Simulation summary

When the reaction O-H* + Ru(tmm)(CO)3 → O-Ru(CO)3(tmm·H)* (Ru(tmm)(CO)3 = tricarbonyl(trimethylenemethane)ruthenium) at a full inhibitor layer of (tert-butyl)(dimethylamino)dimethylsilane (bound by SiMe2(tBu)(NMe2) + H* → SiC6H15* + C2H7N; 0.7 per nm²) on SiOCH model surface of methylated a-SiO2 (2.8 Si-CH3/nm², 1.4 OH/nm²) (lateral cell area 1.45 nm², under 10 Pa of gas) is calculated with transition-state theory on rev-vdW-DF2//r2SCAN+rVV10 (remark: not checked against measurements; one patch of a glass that a learned potential made; the slab may have a lower form; with estimated vibrations), the Arrhenius activation energy of the surface reaction starting from the adsorbed state at 250 °C is 1.81 eV, the log10 k_fwd (k_fwd in s⁻¹, adsorbed reactant) at 250 °C is -4.3, the log10 of the reverse rate constant in s⁻¹ at 250 °C is 5.2 and the log10 of forward reaction events per site per second at 250 °C, disregarding the reverse reaction is -13.8.